{"formula": "Na₃Ho₃SnS₈", "sg": "#166", "xc": "r2SCAN shifted to the HSE06 gap", "ordinary-ray index of refraction at a wavelength of 589 nm": 2.46, "refractive index n in the crystallographic c direction at λ = 589 nm": 2.27}
{"formula": "C₉H₆CrO₃", "sg": "#11", "xc": "r2SCAN+rVV10 shifted to the HSE06 gap", "real part of the refractive index for E ∥ b at 589 nm": 1.94, "index of refraction at 27° to the a-axis for a wavelength of 589 nm": 1.96, "refractive index at 589 nm at 17° to the c axis": 2.09}
{"formula": "alpha-Cu3V2O8", "sg": "P-1", "xc": "r2SCAN shifted to the HSE06 gap", "index of refraction at 56° to the b-axis for a wavelength of 589 nm": 2.14, "refractive index at 589 nm at 34° to the c axis": 2.22, "index of refraction at 36° to the a-axis for a wavelength of 589 nm": 2.46}
{"formula": "Na₄PtIn₃O₈", "sg": "#12", "xc": "r2SCAN shifted to the HSE06 gap", "refractive index at 589 nm at 23° to the c axis": 1.97, "real part of the refractive index for E ∥ b at 589 nm": 2.12, "index of refraction at 11° to the a-axis for a wavelength of 589 nm": 2.31}
{"formula": "As₂S₃", "sg": "#12", "observed": "As2S3 (amorphous, glass): refractive index 2.4356 (at 1600 nm)", "xc": "r2SCAN+rVV10 shifted to the HSE06 gap", "index of refraction at 3° to the a-axis for a wavelength of 589 nm": 3.42, "refractive index approximately perpendicular to (001) at a wavelength of 589 nm": 4.21, "real part of the refractive index for E ∥ b at 589 nm": 5.32}
{"formula": "LiSb₃O₄Br₂", "sg": "#38", "xc": "r2SCAN shifted to the HSE06 gap", "n (E ∥ a, λ = 589 nm)": 2.53, "real part of the refractive index for E ∥ b at 589 nm": 2.54, "refractive index n in the crystallographic c direction at λ = 589 nm": 2.37}
{"formula": "NaAgReCl6", "sg": "P-31c", "xc": "r2SCAN+rVV10 shifted to the HSE06 gap", "ordinary-ray index of refraction at a wavelength of 589 nm": 2.11, "refractive index n in the crystallographic c direction at λ = 589 nm": 2.13}
{"formula": "KNpF8", "sg": "P4/nmm", "xc": "r2SCAN shifted to the HSE06 gap", "ordinary-ray index of refraction at a wavelength of 589 nm": 1.98, "refractive index n in the crystallographic c direction at λ = 589 nm": 1.97}
{"formula": "C₉H₉Br₂CuN₂", "sg": "#12", "xc": "r2SCAN+rVV10 shifted to the HSE06 gap", "real part of the refractive index for E ∥ b at 589 nm": 1.05, "refractive index at 589 nm at 28° to the c axis": 1.41, "index of refraction at 35° to the a-axis for a wavelength of 589 nm": 1.94}
{"formula": "ordered Rb₀.₅Li₀.₅AgBr₂", "sg": "#23", "xc": "r2SCAN+rVV10 shifted to the HSE06 gap", "n (E ∥ a, λ = 589 nm)": 2.01, "real part of the refractive index for E ∥ b at 589 nm": 1.98, "refractive index n in the crystallographic c direction at λ = 589 nm": 1.88}
{"formula": "Li₃TaO₄", "sg": "#13", "xc": "r2SCAN shifted to the HSE06 gap", "index of refraction at 3° to the a-axis for a wavelength of 589 nm": 1.92, "real part of the refractive index for E ∥ b at 589 nm": 1.93, "refractive index approximately perpendicular to (001) at a wavelength of 589 nm": 1.97}
{"formula": "K₂TiPoS₂", "sg": "#63", "xc": "r2SCAN+rVV10 shifted to the HSE06 gap", "n (E ∥ a, λ = 589 nm)": 2.60, "real part of the refractive index for E ∥ b at 589 nm": 4.52, "refractive index n in the crystallographic c direction at λ = 589 nm": 3.02}